Calculated properties

cubic CrFe4Pd (space group #216)
functional: r²SCAN+SOC
calculated VBM–CBM gap: 0.0 eV